Simulation summary

[RPBE] W2Si in I4/mcm, slab: large (remark: −2.07 eV on another face): ΔE_CO* (RPBE) = -1.832 eV
[RPBE] As3Se4(0001) in R-3m: ΔE_CO* (RPBE) = -0.01 eV
[RPBE] CaPd2Au3(10-10) in P6/mmm: ΔE_CO* (RPBE) = -0.83 eV
[RPBE] Hg2InBi5(021) in Cm (remark: relaxed again to a c axis 12% longer than its try's): ΔE_CO* (RPBE) = -0.02 eV
[RPBE] Pr2PtZn in P21/m, (10-1) surface: ΔE_CO* (RPBE) = -0.94 eV
[RPBE] BaNb4O6(001) in P4/mmm: ΔE_CO* (RPBE) = -0.728 eV
[RPBE] InIrO4(110) in P2/c, slab: large: ΔE_CO* (RPBE) = -2.179 eV
[RPBE] ReRu3(0001) in P63/mmc: ΔE_CO* (RPBE) = -1.691 eV
[RPBE] W8Mo in I4/mmm: ΔE_CO* (RPBE) = -1.612 eV
[RPBE] ErB2C2(001) in P4/mbm: ΔE_CO* (RPBE) = -1.94 eV
[RPBE] Sn3Sb4(0001) in R-3m (remark: relaxed again to a volume 9% larger than its try's): ΔE_CO* (RPBE) = -0.01 eV, ΔE_COOH* (RPBE) = 0.42 eV, E_ads(CO) − E_ads(COOH) (RPBE) = -0.43 eV
[RPBE] SrZn11 in I41/amd (remark: −0.33 eV and −0.42 eV on other faces): ΔE_CO* (RPBE) = -0.20 eV